{"compound": "ZrSi2", "space_group": "C2/c", "method": "rev-vdW-DF2", "near-Fermi-level density of states (DOS, window half-width ≈ 0.4 eV) [states/eV per atom]": 0.279}
{"compound": "NiO₄W", "space_group": "P2/c, no. 13", "system": "antimony-on-nickel substitution (Sb_Ni), 1 in 4", "method": "PBEsol+DMFT", "remark": "not the ground state", "largest long-lived d-shell local moment in the paramagnetic state [Bohr magnetons]": 1.867, "largest instantaneous d-shell moment m_inst [Bohr magnetons]": 1.909}
{"compound": "CoIr₂Ru", "space_group": "I4̄m2, no. 119", "system": "neutral vacant iridium site (Va_Ir) (site 1 of 2), 32-atom cell", "method": "r2SCAN", "average outward displacement of the defect's nearest neighbors [Å]": -0.046, "largest host-atom relaxation distance [Å]": 0.060}
{"compound": "Sc2GeTe", "space_group": "P63/mmc", "system": "Sb substituting for Ge, 1 in 8", "method": "r2SCAN+rVV10", "near-Fermi-level density of states (DOS, window half-width ≈ 0.4 eV) [states/eV per atom]": 0.262}